First-principles data

Se_Hf in free-standing monolayer 1T-HfSe2
functional: HSE06
remark: one charge is never the lowest in HSE06 (negative U); such values missed their lab check
acceptor level (0/-1) above E_v: 1.50 eV
acceptor level (0/-1) below E_c: -0.14 eV
defect level ε(0/-1) with respect to the vacuum level: -4.63 eV
double acceptor level (-1/-2) above E_v: 1.34 eV
double acceptor level (-1/-2) below E_c: 0.02 eV
defect level ε(-1/-2) with respect to the vacuum level: -4.79 eV

(2×1)-reconstructed Si(100) surface with each dimer atom capped by a single F, etch step (*Si)2(*SiF)SiF + HF(g) → (*Si)(*SiF)SiF2 + *SiH (HF breaking the Si-Si back bond; doped with As; As in place of a subsurface Si, two bonds from the site), 1.18 nm² surface cell
functional: r2SCAN+rVV10
remark: this method missed its lab check on barriers; a state is metallic, and so sensitive to the k-mesh; for very heavy doping, and the dopant's effect is uncertain by about 0.1 eV
forward barrier from the adsorbed state: 1.62 eV
transition-state energy minus the sum of the isolated reactant energies: 1.17 eV
backward barrier: 1.93 eV

reaction Mo(N(CH3)2)3(NH2)* → Mo(N(CH3)2)2(NH2)* + N(CH3)2* on Mo/N-terminated β-Mo2N(001)
functional: harmonic transition-state theory on rev-vdW-DF2
remark: this method missed its lab check on barriers; the barrier may be too low, as DFT didn't follow the whole path
log10 of the rate constant of the forward reaction in s⁻¹ at 200 °C: 5.0
log10 of the rate constant of the forward reaction in s⁻¹ at 300 °C: 6.2
log10 of the rate constant of the forward reaction in s⁻¹ at 400 °C: 7.0
log10 of the reverse rate constant in s⁻¹ at 300 °C, per site at unit coverages: 3.6

monoclinic HfO2, O-site P (PO), O_3c site, defect charge +5, P relaxed to an interstitial-like position next to the vacated site, without scattering by free carriers, averaged over x, y and z
functional: PBEsol (partly with r2SCAN force constants) + T-matrix and Boltzmann transport
remark: the same calculation in r2SCAN missed its lab check on dopants that give free carriers; the defect's scattering is probably a little low; the host's anharmonic force constants fit less well than usual
defect concentration giving Δκ_L/κ_L,0 = −10% at 300 K: 1.7e+19 cm^-3
defect concentration giving Δκ_L/κ_L,0 = −50% at 300 K: 2.5e+20 cm^-3

CH3CHO adsorbed on NiSi(111) exposing both Ni and Si atoms
functional: optB88-vdW//rev-vdW-DF2
remark: the same calculation in rev-vdW-DF2 missed its lab check on binding energies
harmonic Gibbs free energy of adsorption at 10 Pa and 200 °C: -0.67 eV
harmonic Gibbs free energy of adsorption at 10 Pa and 300 °C: -0.39 eV
harmonic Gibbs free energy of adsorption at 10 Pa and 400 °C: -0.12 eV

hydroxylated α-cristobalite SiO2(101) (single silanols, 4.9 OH/nm²), O atom (in Cl3H2HfO3Si; bonded to H and Hf; accepting an H bond from O; one of 2 alike) of the adsorbed product of the step Hf-O-H* + SiCl4 → Hf-O-SiCl3* + HCl (earlier: HfCl4 binds at O-H and loses Cl as HCl, then H2O replaces the grafted group's Cl with OH, releasing HCl (three times)), surface coverage 0.61 nm⁻²
functional: HSE06 ΔSCF on r2SCAN+rVV10 geometries
remark: not checked against measurements; the product may have lower forms
E_B(O 1s) − E_B(O 1s of O bonded to 2 H in gas-phase H2O): -2.02 eV

charge-compensated Al/Si co-doped polar orthorhombic HfO2 (Pca2_1) with Al on 6.25% and Si on 3.12% of cation sites and vacancies on 1.56% of O sites, fully relaxed, one Hf29Al2SiO63 SQS, uniform shift-across (SA) switching path through Pbcm, O passing through the cation planes
functional: HSE06 on r2SCAN+rVV10 geometries
calculated bandgap energy (at the transition state): 5.20 eV

a-Si3N4 with 4.3 NH2/nm² and 4.3 NH/nm², reaction N-H* + MoOF4 → N-MoOF3* + HF at a full inhibitor layer of acetylacetone (enol) (bound by Hacac + NH2* → C5H7O2* + NH3; 3.4 per nm²), at a gas pressure of 10 Pa, in a 1.16 nm² simulation cell
functional: transition-state theory on rev-vdW-DF2//r2SCAN+rVV10
remark: not checked against measurements; from a constrained structure, not a true saddle; its edge-sharing tetrahedra may be unusually reactive; one patch of a glass that a learned potential made; the slab has a lower form; with estimated vibrations
log10(r_net / s⁻¹) per site at 250 °C, competing reactions neglected: -7.4
log10(r_net / s⁻¹) per site at 400 °C, competing reactions neglected: -5.5
log10(r_net / s⁻¹) per site at 550 °C, competing reactions neglected: -4.2

an isolated pair of neutral Ca and Rh atoms, lowest electronic state found, classical scattering by the repulsive part of the potential, Ca striking Rh at rest, by laboratory energy
functional: scalar-relativistic r2SCAN
remark: not checked against measurements
nuclear stopping cross-section ε_n at an incident energy of 139 eV: 210 eV Å²
nuclear stopping cross-section ε_n at an incident energy of 417 eV: 402 eV Å²
nuclear stopping cross-section ε_n at an incident energy of 1389 eV: 746 eV Å²
nuclear stopping cross-section ε_n at an incident energy of 4168 eV: 1120 eV Å²

gas-phase reaction Ru(nacnac)3 → Ru(nacnac)2 + nacnac, nacnac: N,N'-dimethyl-2,4-pentanediiminato
functional: PBE0-D3(BJ)
length of the Ru-N bond to the dissociating ligand before dissociation: 2.120 Å
Σ(Wiberg-Mayer bond orders) to the leaving ligand: 0.85
atoms-in-molecules (AIM) charge on the leaving ligand in the reactant: -0.54 e
non-ZPE-corrected dissociation energy to fragments in their unrelaxed geometries: 469 kJ mol⁻¹

N_O defect in a-Ga-Zn-O (Ga/Zn = 1/1), for E_F at the conduction band minimum and ½N2 and ½O2 reservoirs, at the oxygen site formerly bound to gallium at 1.83 and 1.84 Å and zinc at 1.98 Å
functional: DD-PBE0
remark: a learned potential made the glass; not checked against measurements, and a related check on crystals missed; one site in one model
defect formation energy E^f[X^q] for q = +1: 7.78 eV
defect formation energy E^f[X^q] for q = -1: 2.64 eV

Ni(CO)4* dissociation to Ni(CO)3* and CO* on Al–Ni-terminated NiAl(110) with an adlayer of 12.8 Al atoms nm⁻², surface cell area 0.94 nm²
functional: rev-vdW-DF2
remark: this method missed its lab check on clean surfaces' barriers; the surface itself rearranges; an adsorbed state may be short-lived; the saddle has no imaginary mode on a rigid slab
forward activation barrier from the adsorbed reactant: 0.56 eV

rock-salt MgO, Mg-site B (BMg), off-centre B configuration, q = -1, n_def = 1 × 10^20 cm^-3, phonon–electron scattering omitted
functional: HSE06 (partly with r2SCAN force constants) + T-matrix and Boltzmann transport
remark: the same calculation in r2SCAN missed its lab check on dopants that give free carriers; the defect's scattering is probably a little low
mode-averaged phonon-defect scattering rate at 2 THz with only the interatomic force constants (IFCs) perturbed: 1.2 ns⁻¹
mode-averaged phonon-defect scattering rate at 3 THz with only the interatomic force constants (IFCs) perturbed: 9.9 ns⁻¹
mode-averaged phonon-defect scattering rate at 4 THz with only the interatomic force constants (IFCs) perturbed: 130 ns⁻¹
mode-averaged phonon-defect scattering rate at 6 THz with only the interatomic force constants (IFCs) perturbed: 200 ns⁻¹
mode-averaged phonon-defect scattering rate at 8 THz with only the interatomic force constants (IFCs) perturbed: 170 ns⁻¹
mode-averaged phonon-defect scattering rate at 12 THz with only the interatomic force constants (IFCs) perturbed: 210 ns⁻¹

low-density a-InGaZnO4 (ρ = 5.53 g/cm³), O atom (bonded to 1 In, 1 Ga and 1 Zn at 1.91 to 2.13 Å), non-defective cell, melt-quench realization 2
functional: HSE06 on r2SCAN geometries
remark: such values missed their lab check; a learned potential made the glass
¹⁷O QCC (C_Q): 5.56 MHz

Fe + Sr system (two neutral atoms in free space), stationary Fe atom bombarded by Sr at the stated lab energy, classical treatment, repulsive wall only, lowest state found
functional: scalar-relativistic r2SCAN
remark: not checked against measurements
nuclear stopping cross-section ε_n at an incident energy of 257 eV: 447 eV Å²
nuclear stopping cross-section ε_n at an incident energy of 771 eV: 861 eV Å²
nuclear stopping cross-section ε_n at an incident energy of 2569 eV: 1620 eV Å²
nuclear stopping cross-section ε_n at an incident energy of 7707 eV: 2480 eV Å²

pyridine adsorbate on a bare Ir(111) slab, non-dissociative adsorption, θ = 0.98 nm⁻²
functional: r2SCAN+rVV10
net QTAIM charge of the adsorbate: -0.29 e
work function change upon adsorption: -1.01 eV